Ag2PdF6 in P-3m1, #164 by HSE06 -> computed band gap 2.73 eV
LiBaBe3F9 in R3 by r²SCAN -> volume 13.6 Å³/atom
NaMnFeF6 in P42nm, #102 by r²SCAN+U -> net spin moment 0.00 μ_B/atom
Ti2NiP2 in Pmn21, #31 by PBEsol -> D_calc 5.22 g/cm3, DOS(EF) 0.42 per eV per atom